Computed values

Within HSE06, Al3RhZr3Ge2 (P-62m) (remark: doubtful: it includes the strain energy of another functional's geometry) is found to have a formation enthalpy of -0.86 eV atom⁻¹. SnNi6V (P4/mmm) was studied in PBEsol, where its lowest q = 0 optical phonon frequency ν_opt (minus sign if imaginary) equals 121.6 cm-1. ZrGeO4 (I41/amd) was studied in PET-MAD-S 1.6 (machine-learned potential), where its lowest q = 0 optical phonon frequency ν_opt (minus sign if imaginary) equals 110.6 cm-1, its κ_l,avg (300 K) equals 16.22 W/m-K, its in-plane (⊥ c) lattice thermal conductivity at 300 K equals 14.68 W/m-K, its phonon thermal conductivity along the c-axis at 300 K equals 19.30 W/m-K and its average lattice thermal conductivity of the isotopically pure crystal at 300 K equals 16.55 W/m-K. ZrGa2-type Al2Ti was studied in PBEsol, where its lowest q = 0 optical phonon frequency ν_opt (minus sign if imaginary) equals 219.4 cm-1. Within r2SCAN+SOC, SrPt2Cu3 (P6/mmm) (on the lattice of SrPt2Au3) is found to have an electronic density of states near the Fermi level (within about 0.2 eV) of 0.429 states/eV per atom. Within PBEsol, LuSeF (P4/nmm) (remark: doubtful) is found to have a mean electronic dielectric constant ε_∞ of 7.325 and a direction-averaged n(0) of 2.707. ordered InAs0.75P0.25 (Pm-3m) was studied in PET-OMAD-S (machine-learned potential), where its isotropic aggregate V_S equals 2.038 km s⁻¹ and its Debye temperature from elastic wave velocities equals 242.1 K. Within HSEsol, CdHg2Se3 (Cmc21) is found to have a theoretical E_g of 0.32 eV. Within WC, SnTiScN (P6_3mc) (remark: doubtful: it includes the strain energy of another functional's geometry) is found to have a formation enthalpy of -1.30 eV atom⁻¹. Within HSE06, Hf4CN (I-4m2) is found to have a theoretical E_g of 0.00 eV. Within Stillinger-Weber (force field), Hg4Zn3Se2Te5 (R3m) (+0.8% biaxial strain in the (11-20) plane) is found to have a lowest q = 0 optical phonon frequency ν_opt (minus sign if imaginary) of 19.19 cm-1. Within r2SCAN, IrBaGe3 (Fmm2) is found to have a cell length a of 6.442 Å, a unit cell dimension b of 6.461 Å, a c of 10.24 Å, a ρ of 8.535 g/cm³, a mean NN distance of 2.656 Å and an average distance from Ba to its 17 nearest neighbors of 3.454 Å.